| Crystal | System | Theory | Remark | Eb (>0 bound) vs. interstitial F at 8.8 Å in Si₀.₅Ge₀.₅, EF = E_VBM(Si₀.₅Ge₀.₅) [eV] |
|---|---|---|---|---|
| O vacancy with added F near the interface of SiO₂ on relaxed Si₀.₅Ge₀.₅(001) | d_int = 0.0 Å (in a-SiO₂, from interface #1) | r2SCAN meta-GGA | one site in one model; not checked against measurements | 1.05 |